formula	symmetry	functional	orbital moment of Nb for c-axis magnetisation [Bohr magnetons]	orbital moment of Al for c-axis magnetisation [Bohr magnetons]	mL(Nb) with spins along the a direction [Bohr magnetons]	mL(Al) with spins along the a direction [Bohr magnetons]
Hf2NbFe8Al	R3m	r2SCAN + spin-orbit coupling	-0.041	-0.005	-0.029	-0.003